Computed values

## clean CoSi₂(111) with the surface stacking sequence Si/Co/Si, surface Si atom (bonded to 3 Co and 2 Si, and to Cl and W of the adsorbate; 0.1 Å below the adsorbate-free surface's top heavy atom) beside intact adsorbed WOCl4, adsorbate coverage of 0.91 per nm²
r2SCAN on r2SCAN+rVV10 geometries results
remark: partly dissociated, with a bond stretched by over 18%; at best metastable, as a reacted form is lower
Bader effective charge of silicon in the ground state: 0.74 e
Bader charge on core-ionised Si, counting the hole's positive charge: -0.30 e

## baddeleyite-type hafnium oxide, Nb_Hf-Lu_Hf complex, charge -1, spin 1/2, about C1 symmetry, nucleus: Nb with 7 O at 2.00 to 2.27 Å, part of the defect and with the most spin
PBEsol on HSE06 geometries results
net unpaired spin inside the atomic Voronoi polyhedron: 0.678 electrons